DFT results

Compound  Space group  System  Functional  Total spin magnetic moment of the cell [μ_B]  Highest spin magnetic moment among all atomic sites [μ_B]
MnAlSi  I4mm  Bi substituting for Si, 1 in 16  GGA-PBEsol  0.963  0.136